First-principles data

monoclinic gallium(III) selenide; r²SCAN+rVV10; net spin moment: 0.00 μB/atom